Q: What does r2SCAN give for the (201) surface of C3 Ta2 Zr2 (C2/m)?
A: The surface energy is 2.48 J/m².

Q: What does r2SCAN give for the (210) surface of Ag4 O4 S1 Se1 (P2_13)?
A: The surface energy is 0.38 J/m².

Q: What does r2SCAN give for the (111) surface of pyrochlore yttrium dititanate (remark: may be polar)?
A: The surface energy is 1.45 J/m².

Task: estimate the r²SCAN+rVV10 result for the (11-1) surface of NaSi (C2/c).
Answer: surface energy 0.41 J/m²